Computed values

Within GGA-PBE, tetragonal ordered Hf0.25Zr0.5Ti0.25O2 (space group #115) is found to have an atomic volume of 11.2 A^3/atom.